Calculations on Mg on Hf's site next to interstitial H in monoclinic HfO2 (P21/c) (charge 0, spin 1/2, about C1 symmetry, nucleus: O with 1 H at 1.69 Å, 2 Hf at 2.06 to 2.10 Å and 1 Mg at 2.11 Å, 2.7 Å from the atom with the most spin) with r2SCAN on HSE06 geometries (remark: this charge is never the stable one) yield an oxygen-17 quadrupole coupling constant (QCC) of 1.20 MHz and an atomic spin population (Voronoi partitioning) of 0.041 electrons.

Calculations on Ag substituting for Si (AgSi) in α-quartz SiO2 (charge -2, spin 1/2, about C2 symmetry, nucleus: O with 1 Si at 1.56 Å and 1 Ag at 1.99 Å, 1.99 Å from the atom with the most spin, mean of 2 alike) with r2SCAN on HSE06 geometries (remark: the sign means little, as η is near 1) yield an oxygen-17 quadrupole coupling constant (QCC) of -3.36 MHz.